Crystal  Space group  Case  Theory  Density of states within about 0.4 eV of the Fermi energy [states/eV per atom]
In  I4/mmm  As substituting for In, 1 in 32  HISS  0.352
TiTaAlC  P-6m2, hexagonal  S(C) defect, 1/8 substitution  r2SCAN+SOC  0.367